Q: What does DFT (LDA) give for Na2TeF6 [P-31m] (P-31m order with 33% unlike pairs) (remark: doubtful)?
A: The hole conductivity effective mass (directional harmonic mean) is 2.942 m0.

Task: estimate the GLLB-SC result for ordered Cd₀.₅Zn₀.₅Te [P4̄m2].
Answer: hole conductivity effective mass (directional harmonic mean) 0.205 m0